DFT results

Within r2SCAN+rVV10, rutile TiO2 with 2 Ga for Ti and 2 Ta for Ti in 8 formula units (lowest arrangement found, stress-free, space group Cm, the ideal rutile cell's axes a ≤ b) (remark: this method missed its lab check; functionals disagree on whether it's polar; the cell is polar, so this may be a frozen ferroelectric's response; undoped rutile TiO2 comes out much too soft) is found to have an a-axis soft-mode frequency of 49 1/cm, a soft-mode wavenumber along b of 49 1/cm, a soft-mode frequency (E ∥ c) of 115 1/cm, a fractional soft-mode contribution to ε_ion along a of 0.59, a Δε_soft/ε_ion along b of 0.59 and a fraction of the c-axis ionic permittivity due to the soft mode of 0.28.
The reaction O-H* + O-AlMeCl* → (O)2AlCl* + CH4 (later ligand exchange; following O-H* + AlMe2Cl → O-AlMeCl* + CH4; the grafted Al is bonded to one O and one OH of the surface) on amorphous InGaZnO4 with 6.9 OH per nm² (1.16 nm² cell) was studied in r2SCAN+rVV10 (remark: one patch of a glass that a learned potential made), where its ZPE correction to Ea equals -0.12 eV and its change in the reaction energy on including ZPE, with the products fully separated equals -0.05 eV.
The reaction Zn(acac)2* → Zn vacancy + Zn(acac)2(g) at a top Zn atom (originally bonded to 5 F) on ZnF2 (110) surface (surface area of 1.65 nm² per cell) was studied in RPBE//r2SCAN+rVV10 (remark: not checked against measurements; a state may be metastable; crowded by its periodic images), where its energy cost of releasing the etch product from the surface into the gas phase equals -1.00 eV.
gaseous GeH(NH2)3 (name: triaminogermane) was studied in ωB97M-V//ωB97X-D3(BJ), where its cation relaxation energy (E_relaxed − E_neutral geometry) equals -0.62 eV.
the gas-phase reaction Al(C2H5)F2 → Al(C2H5)F + F was studied in CCSD(T)//PBE0-D3(BJ) (remark: not checked against measurements), where its enthalpy of reaction at 298 K equals 661.5 kJ mol⁻¹.
Within r2SCAN meta-GGA, Cu substituting for Al at the Σ5 (310)[001] symmetric tilt grain boundary in CsCl-type RuAl (substituting for Al 2.6 Å from the boundary plane, one solute atom per 0.84 nm²) (remark: not checked against measurements) is found to have a segregation energy from substitutional solution in the RuAl bulk (negative when the solute is bound) of 0.04 eV.
polar orthorhombic (Pca21) ZrO2 with Sc on 12.5% of the cation sites and F on 6.25% of the anion sites (stress-free, one quasi-random Zr28Sc4O60F4 cell, single domain, axis 1 the long one and 3 along the polarization as counted from fluorite) was studied in HSE06 hybrid DFT (remark: not checked against measurements), where its piezoelectric strain coefficient d33 equals -1.1 pm/V, its piezoelectric strain coefficient d31 equals -4.2 pm/V, its piezoelectric strain coefficient d32 equals -2.5 pm/V, its piezoelectric strain coefficient d15 equals -4.7 pm/V, its piezoelectric strain coefficient d24 equals 5.9 pm/V and its piezoelectric strain coefficient d33,f of a laterally clamped film, along c equals -2.95 pm/V.
Within ωB97M-V//ωB97X-D3(BJ), gaseous Zn(acac) (name: (acetylacetonato)zinc) is found to have a cation relaxation energy (E_relaxed − E_neutral geometry) of -0.62 eV and a ΔE for anion relaxation from the neutral equilibrium structure of -0.54 eV.
N_i migration in Ru2Al3 [I4/mmm] (direction of maximum diffusivity, lying in (001), in 1 bar NH3 + 1 bar H2, extrapolated from the dilute limit ignoring compound formation) was studied in r2SCAN + harmonic transition-state theory (remark: not checked against measurements; reaching this path from the most stable site may cost more), where its log₁₀ of the permeability Φ (atoms m⁻¹ s⁻¹) at 100 °C equals -9.5, its log₁₀ of the permeability Φ (atoms m⁻¹ s⁻¹) at 400 °C equals 5.2 and its log₁₀ of the permeability Φ (atoms m⁻¹ s⁻¹) at 800 °C equals 12.2.
Within r2SCAN meta-GGA, an In atom (bonded to 6 O; to 5 O without the defect; 3.09 Å from the defect) at an O vacancy (charge +2; the missing O was bonded to 1 In and 2 Ga; nearest metals Ga at 2.3 Å, Ga at 2.3 Å, Ga at 2.6 Å, Ga at 2.8 Å and In at 3.1 Å) in a-InGaO (In:Ga = 1:1) (remark: not checked against measurements; a learned potential made the glass; without the cell's charged background, about 0.2 eV higher per unit of positive charge; with the core hole its sign may differ) is found to have an initial-state indium 1s core-electron binding energy minus its mean value in the film without defects of 0.46 eV and an In 1s binding energy shift in the initial-state approximation, relative to the same atom without the defect of 0.18 eV.
Within r2SCAN+rVV10, the added Mo atom (originally bonded to 4 Mo) carrying 3 CO on adatom-bearing Mo(110) (surface area of 1.75 nm² per cell) (remark: a state may be metastable; a structure isn't fully relaxed) is found to have a Bader charge on Mo of 1.20 e, a total Bader charge of the ligands of -4.00 e, an outward relaxation of the Mo atom of 0.45 Å and a number of surface atoms still bonded to the Mo atom of 0.0.
A C atom (in C6H17HfN2O; bonded to 2 H, N and C; one of 2 alike) of the adsorbed product of the step O-Hf(NEtMe)3* + H2O → O-Hf(NEtMe)2(OH)* + HNEtMe (earlier: Hf(NEtMe)4 binds at O-H and loses NEtMe as HNEtMe) on hydroxylated (001) face of monoclinic-phase HfO2 bearing 7.6 bridging OH groups per square nanometer (0.95 nm⁻² coverage) was studied in PBEsol ΔSCF on r2SCAN+rVV10 geometries (remark: not checked against measurements; the product may have lower forms), where its C 1s CLS relative to C bonded to 2 H, one N and one C in an isolated Hf(NEtMe)4 molecule equals -0.52 eV.
An inhibitor layer of pivalic acid (bound by tBuCOOH + OH* → C5H9O2* + H2O) on non-crystalline Al2O3 with 7.2 surface OH groups per square nanometer (A = 1.11 nm² per cell) was studied in optB88-vdW//r2SCAN+rVV10 (remark: r2SCAN+rVV10 missed its lab check on layers' densities and losses; one patch of a glass that a learned potential made; the slab has a lower form), where its coverage-dependent reaction energy per added molecule (0 to 0.9 molecules per nm²) equals -1.00 eV, its coverage-dependent reaction energy per added molecule (0.9 to 1.8 molecules per nm²) equals -0.81 eV, its coverage-dependent reaction energy per added molecule (1.8 to 2.7 molecules per nm²) equals -0.57 eV, its coverage-dependent reaction energy per added molecule (2.7 to 3.6 molecules per nm²) equals -0.32 eV and its coverage-dependent reaction energy per added molecule (3.6 to 4.5 molecules per nm²) equals 2.11 eV.
The (11-20) surface of LiTaO3 [R3c] (LiNbO3-type structure, 15.4 Å slab, relaxed in the 1×1 cell, a cut that shares one atomic plane's atoms between the two sides, with Li and Ta outermost on both sides, for the Ta atom 1.66 Å below the outermost atom) was studied in r2SCAN meta-GGA (remark: may depend on the slab's thickness; the slab may have begun to change phase, so it may depend on the thickness), where its vertical shift from the bulk lattice site (positive towards the vacuum) equals -0.69 Å, its lateral atomic relaxation from the bulk-truncated position equals 1.48 Å, its partial charge from Bader analysis equals 2.78 e and its shortest tantalum-oxygen distance equals 1.768 Å.
Within HSE06 on r2SCAN geometries, rhombohedral InGaZnO4 (R3m) with Y substituting for 25% of the Zn (3.1×10²¹ dopants per cm³) (layered Ga/Zn ordering, periodically repeated neutral impurities, r2SCAN lattice of the pure host crystal, spin-orbit coupling not included) (remark: this method missed its lab check) is found to have an optical bandgap increase with EF raised rigidly in the undoped host bands to give the same electron count of 2.012 eV, an electron optical mass (pristine host, rigid-band model, same carrier concentration) of 0.637 m_0 and a rigid-band unscreened plasma energy of the pristine host at equal electron density of 2.58 eV.
[Ti(H3SiO4)2(H2O)4]2+ in water (octahedral, singlet, ligand bound by 2 O, protonated at O ×6; ligand, in any protonation state: silicate) was studied in ωB97M-V/SMD//B3LYP-D4 with no outer waters, where its lowest Wiberg bond order from Ti to the ligand's O equals 1.08, its highest Wiberg bond order from Ti to the ligand's O equals 1.09, its lowest Ti–OH2 Wiberg bond index equals 0.35 and its max. WBI(Ti–OH2) equals 0.44.
Within HSE06 hybrid DFT, an adatom of Cl on free-standing monolayer PdS2 (pentagonal) (remark: such sites, shapes and spins missed their lab check) is found to have a total spin moment, charge state +1 of 0.0 μ_B, a d_min(Cl–S) in charge state +1 of 2.04 Å, a Cl height above the top atomic layer in charge state +1 of 1.85 Å, a QB(Cl) at q = +1 of -0.18 e, a total spin moment, charge state 0 of 1 μ_B and a d_min(Cl–Pd) in charge state 0 of 2.44 Å.
The reaction N-H* + HfCp(NMe2)3 → N-Hf(C5H5)(NMe2)2* + HNMe2 (HfCp(NMe2)3 = (cyclopentadienyl)tris(dimethylamido)hafnium) at a full inhibitor layer of benzotriazole (bound by benzotriazole + NH2* → C6H4N3* + NH3; 3.4 per nm²), less one molecule per cell, on amorphous Si3N4 with 4.3 NH2 and 4.3 NH per nm² (1.16 nm² cell, gas at 10 Pa) was studied in transition-state theory on r2SCAN+rVV10 (remark: not checked against measurements; its edge-sharing tetrahedra may be unusually reactive; one patch of a glass that a learned potential made; the slab has a lower form; with estimated vibrations), where its Arrhenius activation energy Ea with the adsorbed state as initial state, T = 250 °C equals 1.71 eV, its log10 of the prefactor of the reaction from the adsorbed state in s⁻¹ at 250 °C equals 9.0, its log10 of the rate constant from the adsorbed state in s⁻¹ at 250 °C equals -7.5, its base-10 logarithm of the reverse rate coefficient in s⁻¹ at 250 °C equals 9.5 and its log10 of the fraction of impinging molecules that react at 250 °C equals -18.1.
Within LDA on r2SCAN+rVV10 geometries, a free-standing (110) film of 8 cation layers cut from cubic (fluorite, Fm-3m) CeO2 (with 1 NH3 taken up on each face per 42 Å² cell) (remark: not checked against measurements; sensitive to the arrangement of H) is found to have an abs(E_vac(top face) − E_vac(bottom face)) of 0.00 eV.
Within DFT-LDA, wurtzite AlN alloyed with B at 4.17% of the cation sites (Al46B2N48 SQS (one configuration), (0001) film strained biaxially by +2%, homogeneous +P to -P or reverse switching through the layered hexagonal structure) is found to have a spontaneous polarization Ps (half the switched charge along c) of 128.1 μC cm⁻².
the TiCl4 crystal (molecular crystal, SG P21/c, 4 f.u./primitive cell) was studied in r2SCAN-D4//rev-vdW-DF2 (remark: the same calculation in rev-vdW-DF2 missed its lab check on differences between like compounds), where its magnitude of the static lattice energy (vibrations neglected) equals 47.1 kJ mol⁻¹, its ΔH_subl at T = 298 K equals 42.1 kJ mol⁻¹ and its D4 dispersion correction to the static sublimation energy equals 29.9 kJ mol⁻¹.
Within HSE06 on r2SCAN geometries, an O atom (bonded to 4 In and 1 Zn; 3.76 Å from the defect) at an O vacancy holding one H (charge -1; as H on metal; the missing O was bonded to 2 Ga and 1 Zn; nearest metals Zn at 1.7 Å, Ga at 1.8 Å, Ga at 2.6 Å, Zn at 2.9 Å and In at 3.2 Å) in amorphous In-Ga-Zn oxide (In:Ga:Zn = 2:1:2) (remark: such values missed their lab check; a learned potential made the glass; it may ionize in a larger cell; metals trap two of the electrons, and in HSE06 such forms are almost never as stable as charge +1; includes a lasting rearrangement of the glass) is found to have a ¹⁷O quadrupole coupling constant (C_Q) of 1.59 MHz.
the reaction SiH2OH* → SiH2* + OH* on Si-terminated hexagonal MoSi2(10-11) was studied in harmonic transition-state theory on rev-vdW-DF2 (remark: this method missed its lab check on barriers; the surface itself rearranges), where its decadic logarithm of the forward rate coefficient in s⁻¹ at 200 °C equals 11.3, its decadic logarithm of the forward rate coefficient in s⁻¹ at 300 °C equals 11.7 and its decadic logarithm of the forward rate coefficient in s⁻¹ at 400 °C equals 12.0.
the dissociation of adsorbed cyclo[C(CH2CH3)(O)CHCHCHCH] into adsorbed EtCp and adsorbed O on the Ni(111) surface was studied in rev-vdW-DF2 (remark: not checked against measurements), where its energy of reaction with all species adsorbed separately equals -1.01 eV.
the reaction CH3CC* → CH2CC* + H* on Ni-terminated δ-Ni2Si(100) (axes b < a < c) was studied in r2SCAN+rVV10//rev-vdW-DF2 (remark: not checked against measurements), where its energy of reaction with all species adsorbed separately equals 0.39 eV.
Er substituting for Cd in cubic CdS [F-43m] was studied in r2SCAN with HSE06 band edges (remark: a further charge may be stable; this method missed its lab check), where its highest stable charge state equals 1 e and its lowest stable charge state q equals 0.00 e.
oxygen vacancy (V_O) in the vicinity of the Si2N2O/Si(001) interface (layer: amorphous Si2N2O, distance from interface 2: 1.8 Å, bonded atoms: 2 Si) was studied in HSE06 hybrid DFT (remark: one site in one model; this method missed its lab check), where its isotropic Si-29 hyperfine coupling constant of the atom with the largest spin density, charge state +1 equals -956.5 MHz.
Within LAK + defect scattering theory, Cl substituting for Rh in Rh2Si [Pnma] (4c rhodium site, first neighbor a silicon atom 2.47 Å away) (remark: not checked against measurements) is found to have an average residual resistivity per at.% over crystal directions, dilute limit of 64.8 μΩ cm per at.%.
the gas-phase reaction Al(iBu)3 + HF → Al(iBu)2F + isobutane was studied in ωB97M(2)//PBE0-D3(BJ) (remark: not checked against measurements; the reactants first form a complex; the barrier from the reactants' complex may be much higher), where its one-step activation enthalpy at 298 K relative to the separated reactants equals -20.8 kJ mol⁻¹.
the gas-phase silylation Cu(P(CH3)3)(acac) + SiH4 → Cu(P(CH3)3)(SiH3) + Hacac (Hacac: acetylacetone (enol), acac: acetylacetonate) was studied in ωB97X-D3(BJ), where its newly formed Cu–Si bond distance in product 1 equals 2.30 Å, its Mayer bond index for the Cu-Si bond formed in the first product equals 0.96, its first product's Hirshfeld charge on copper equals 0.14 e, its interatomic distance R(H-O) of the newly created bond in the second product equals 1.01 Å and its Mayer bond order between the newly bonded H and O atoms in the second product equals 0.86.
Within r2SCAN+rVV10, hydroxylated bixbyite Y2O3(111) (3.1 bridging OH per nm²) with adsorbed Si2Cl6 (molecular adsorption, coverage 0.52 nm⁻²) (remark: partly dissociated, with a bond stretched by over 18%; at best metastable, as a reacted form is lower in r2SCAN+rVV10) is found to have a Bader charge on the adsorbate (net, positive for electron loss) of -0.10 e and an E_vac(after adsorption) − E_vac(before adsorption) of 0.90 eV.
the reaction CHNH* → CNH* + H* on Si-terminated tetragonal WSi2(112) was studied in RPBE//rev-vdW-DF2 (remark: the surface itself rearranges; the barrier may be too low, as DFT didn't follow the whole path), where its energy barrier for the surface reaction from the adsorbed initial state equals 1.16 eV.